Computed values

Sb2Te3, recoiling Sb atom, tetradymite structure, bonded to 6 Te, 140-atom cell at 0 K, at r2SCAN+rVV10's lattice, kicked about 3° off [0001], 53° from pointing at a bonded neighbour, on a line that passes 2.2 Å from the Te atom 4.8 Å ahead, one trajectory after a recoil of 4.38 eV; HSE06 on r2SCAN geometries (remark: not checked against measurements); E_stored (relaxed defect configuration): 0.96 eV